a-In-Ga-O (cation ratio In:Ga = 2:1), Ga atom (bonded to 6 O; 3.60 Å from the defect) at an O vacancy (charge 0; the missing O was bonded to 2 In and 1 Ga; nearest metals Ga at 1.5 Å, In at 1.9 Å, In at 2.4 Å, In at 3.2 Å and Ga at 3.3 Å) | DFT-r2SCAN (remark: not checked against measurements; a learned potential made the glass; with the core hole its sign may differ) | initial-state Ga 1s binding energy relative to the average for gallium in the defect-free film -0.15 eV | initial-state contribution to the Ga 1s binding energy shift, referenced to the same atom with no defect present 0.17 eV
amorphous-phase Ga2O3, Ga atom (bonded to 4 O; 3.85 Å from the defect) at an O vacancy (charge +2; the missing O was bonded to 3 Ga; nearest metals Ga at 1.9 Å, Ga at 2.4 Å, Ga at 2.7 Å, Ga at 3.0 Å and Ga at 3.2 Å) | DFT-r2SCAN (remark: not checked against measurements; a learned potential made the glass; without the cell's charged background, about 0.2 eV higher per unit of positive charge; with the core hole its sign may differ) | initial-state Ga 1s binding energy relative to the average for gallium in the defect-free film 0.47 eV | initial-state contribution to the Ga 1s binding energy shift, referenced to the same atom with no defect present 0.01 eV
amorphous In-Ga-Zn oxide (In:Ga:Zn = 1:2:1), Ga atom (bonded to 4 O; 2.90 Å from the defect) at interstitial H (charge -1; as a hydroxyl; nearest metals Ga at 2.4 Å, Ga at 2.4 Å, In at 2.8 Å, Ga at 2.9 Å and Ga at 3.0 Å) | DFT-r2SCAN (remark: not checked against measurements; a learned potential made the glass; it may ionize in a larger cell; metals trap two of the electrons, and in HSE06 such forms are almost never as stable as charge +1; includes a lasting rearrangement of the glass; without the cell's charged background, about 0.2 eV higher per unit of positive charge; with the core hole its sign may differ) | initial-state Ga 1s binding energy relative to the average for gallium in the defect-free film -0.12 eV | initial-state contribution to the Ga 1s binding energy shift, referenced to the same atom with no defect present 0.11 eV
a-Ga-Zn-O (cation ratio Ga:Zn = 1:1), Ga atom (bonded to 5 O; 2.61 Å from the defect) at interstitial H (charge -1; as a hydroxyl; nearest metals Zn at 2.6 Å, Ga at 2.6 Å, Zn at 2.7 Å, Zn at 2.8 Å and Ga at 2.9 Å) | DFT-r2SCAN (remark: not checked against measurements; a learned potential made the glass; metals trap two of the electrons; without the cell's charged background, about 0.2 eV higher per unit of positive charge; with the core hole its sign may differ) | initial-state Ga 1s binding energy relative to the average for gallium in the defect-free film -0.18 eV | initial-state contribution to the Ga 1s binding energy shift, referenced to the same atom with no defect present -0.28 eV
a-Ga-Zn-O (cation ratio Ga:Zn = 2:1), Ga atom (bonded to 5 O; to 4 O without the defect; 2.34 Å from the defect) at an O vacancy (charge +2; the missing O was bonded to 2 Ga and 1 Zn; nearest metals Ga at 2.3 Å, Ga at 2.5 Å, Ga at 2.6 Å, Zn at 3.1 Å and Ga at 3.4 Å) | DFT-r2SCAN (remark: not checked against measurements; a learned potential made the glass; without the cell's charged background, about 0.2 eV higher per unit of positive charge; with the core hole its sign may differ) | initial-state Ga 1s binding energy relative to the average for gallium in the defect-free film 0.29 eV | initial-state contribution to the Ga 1s binding energy shift, referenced to the same atom with no defect present 0.46 eV
non-crystalline In–Ga–Zn oxide with [In]:[Ga]:[Zn] = 1:4:1, Ga atom (bonded to 4 O; 3.79 Å from the defect) at an O vacancy holding two H (charge +2; as one H on metal and a hydroxyl; the missing O was bonded to 2 Ga and 1 Zn; nearest metals Ga at 1.9 Å, Ga at 2.2 Å, Zn at 2.6 Å, Ga at 3.0 Å and Ga at 3.6 Å) | DFT-r2SCAN (remark: not checked against measurements; a learned potential made the glass; without the cell's charged background, about 0.2 eV higher per unit of positive charge; with the core hole its sign may differ) | initial-state Ga 1s binding energy relative to the average for gallium in the defect-free film 0.05 eV | initial-state contribution to the Ga 1s binding energy shift, referenced to the same atom with no defect present 0.07 eV
amorphous-phase InGaZnO4, Ga atom (bonded to 5 O; 3.92 Å from the defect) at an O vacancy holding one H (charge -1; as H on metal; the missing O was bonded to 3 In and 1 Zn; nearest metals In at 1.7 Å, Zn at 1.7 Å, In at 2.1 Å, In at 2.5 Å and Ga at 3.6 Å) | DFT-r2SCAN (remark: not checked against measurements; a learned potential made the glass; it may ionize in a larger cell; metals trap two of the electrons, and in HSE06 such forms are almost never as stable as charge +1; without the cell's charged background, about 0.2 eV higher per unit of positive charge; with the core hole its sign may differ) | initial-state Ga 1s binding energy relative to the average for gallium in the defect-free film -0.01 eV | initial-state contribution to the Ga 1s binding energy shift, referenced to the same atom with no defect present -0.03 eV
a-Ga-Zn-O (cation ratio Ga:Zn = 5:1), Ga atom (bonded to 4 O; 3.19 Å from the defect) at an O vacancy (charge 0; the missing O was bonded to 3 Ga; nearest metals Ga at 1.6 Å, Ga at 1.7 Å, Ga at 2.3 Å, Ga at 3.2 Å and Ga at 3.3 Å) | DFT-r2SCAN (remark: not checked against measurements; a learned potential made the glass; includes a lasting rearrangement of the glass; with the core hole its sign may differ) | initial-state Ga 1s binding energy relative to the average for gallium in the defect-free film 0.16 eV | initial-state contribution to the Ga 1s binding energy shift, referenced to the same atom with no defect present 0.12 eV
amorphous In-Ga oxide (In:Ga = 1:1), Ga atom (bonded to 5 O; to 6 O without the defect; 3.99 Å from the defect) at an O vacancy holding one H (charge -1; as H on metal; the missing O was bonded to 4 In; nearest metals In at 2.0 Å, In at 2.1 Å, In at 2.3 Å, In at 2.4 Å and In at 3.8 Å) | DFT-r2SCAN (remark: not checked against measurements; a learned potential made the glass; it may ionize in a larger cell; metals trap two of the electrons, and in HSE06 such forms are almost never as stable as charge +1; without the cell's charged background, about 0.2 eV higher per unit of positive charge; with the core hole its sign may differ) | initial-state Ga 1s binding energy relative to the average for gallium in the defect-free film -0.22 eV | initial-state contribution to the Ga 1s binding energy shift, referenced to the same atom with no defect present -0.06 eV
a-In-Ga-O (cation ratio In:Ga = 1:2), Ga atom (neighbours O at 1.81, 1.84, 1.85 and 1.89 Å; nearest metal Ga at 2.91 Å), quenched sample no. 4, free of defects | DFT-r2SCAN (remark: not checked against measurements; a learned potential made the glass) | initial-state Ga 1s binding energy relative to the average for gallium in the defect-free film -0.26 eV
a-In-Ga-O (cation ratio In:Ga = 1:5), Ga atom (bonded to 5 O; 3.57 Å from the defect) at an O vacancy (charge +2; the missing O was bonded to 1 In and 2 Ga; nearest metals Ga at 2.5 Å, In at 2.7 Å, In at 3.4 Å, Ga at 3.6 Å and Ga at 3.7 Å) | DFT-r2SCAN (remark: not checked against measurements; a learned potential made the glass; includes a lasting rearrangement of the glass; without the cell's charged background, about 0.2 eV higher per unit of positive charge; with the core hole its sign may differ) | initial-state Ga 1s binding energy relative to the average for gallium in the defect-free film -0.11 eV | initial-state contribution to the Ga 1s binding energy shift, referenced to the same atom with no defect present -0.35 eV
non-crystalline In–Ga–Zn oxide with [In]:[Ga]:[Zn] = 2:3:1, Ga atom (bonded to 4 O; 3.45 Å from the defect) at interstitial H (charge -1; as H on metal; nearest metals In at 2.0 Å, In at 2.0 Å, Ga at 2.6 Å, Zn at 3.2 Å and In at 3.3 Å) | DFT-r2SCAN (remark: not checked against measurements; a learned potential made the glass; usually not the lowest form at this charge; without the cell's charged background, about 0.2 eV higher per unit of positive charge; with the core hole its sign may differ) | initial-state Ga 1s binding energy relative to the average for gallium in the defect-free film -0.41 eV | initial-state contribution to the Ga 1s binding energy shift, referenced to the same atom with no defect present 0.10 eV
a-Ga-Zn-O (cation ratio Ga:Zn = 1:2), Ga atom (bonded to 4 O; to 5 O without the defect; 2.37 Å from the defect) at an O vacancy holding one H (charge +1; as H on metal; the missing O was bonded to 2 Ga and 1 Zn; nearest metals Ga at 2.1 Å, Zn at 2.3 Å, Ga at 2.4 Å, Ga at 3.0 Å and Zn at 3.2 Å) | DFT-r2SCAN (remark: not checked against measurements; a learned potential made the glass; includes a lasting rearrangement of the glass; without the cell's charged background, about 0.2 eV higher per unit of positive charge; with the core hole its sign may differ) | initial-state Ga 1s binding energy relative to the average for gallium in the defect-free film 0.63 eV | initial-state contribution to the Ga 1s binding energy shift, referenced to the same atom with no defect present 0.52 eV
amorphous In-Ga-Zn oxide (In:Ga:Zn = 2:1:3), Ga atom (bonded to 4 O; 2.97 Å from the defect) at interstitial H (charge -1; as a hydroxyl; nearest metals Zn at 2.4 Å, Zn at 2.5 Å, Ga at 2.5 Å, In at 2.8 Å and Ga at 3.0 Å) | DFT-r2SCAN (remark: not checked against measurements; a learned potential made the glass; metals trap two of the electrons, and in HSE06 such forms are almost never as stable as charge +1; includes a lasting rearrangement of the glass; without the cell's charged background, about 0.2 eV higher per unit of positive charge; with the core hole its sign may differ) | initial-state Ga 1s binding energy relative to the average for gallium in the defect-free film -0.09 eV | initial-state contribution to the Ga 1s binding energy shift, referenced to the same atom with no defect present -0.26 eV
amorphous In-Ga-Zn oxide (In:Ga:Zn = 1:3:2), Ga atom (bonded to 4 O; 3.24 Å from the defect) at an O vacancy with one H 3.9 Å away (charge -1; as H on metal; the missing O was bonded to 2 Ga and 1 Zn; the metals nearest to the vacant site are Zn at 1.2 Å, Ga at 1.8 Å, Ga at 2.2 Å, Zn at 3.1 Å and Zn at 3.6 Å) | DFT-r2SCAN (remark: not checked against measurements; a learned potential made the glass; metals trap two of the electrons, and in HSE06 such forms are almost never as stable as charge +1; includes a lasting rearrangement of the glass; without the cell's charged background, about 0.2 eV higher per unit of positive charge; with the core hole its sign may differ) | initial-state Ga 1s binding energy relative to the average for gallium in the defect-free film -0.10 eV | initial-state contribution to the Ga 1s binding energy shift, referenced to the same atom with no defect present 0.05 eV
amorphous In-Ga-Zn oxide (In:Ga:Zn = 3:2:1), Ga atom (bonded to 4 O; 3.85 Å from the defect) at interstitial H (charge -1; as H on metal; nearest metals In at 1.8 Å, In at 1.9 Å, In at 2.7 Å, In at 3.0 Å and Zn at 3.2 Å) | DFT-r2SCAN (remark: not checked against measurements; a learned potential made the glass; usually not the lowest form at this charge; without the cell's charged background, about 0.2 eV higher per unit of positive charge; with the core hole its sign may differ) | initial-state Ga 1s binding energy relative to the average for gallium in the defect-free film 0.21 eV | initial-state contribution to the Ga 1s binding energy shift, referenced to the same atom with no defect present -0.12 eV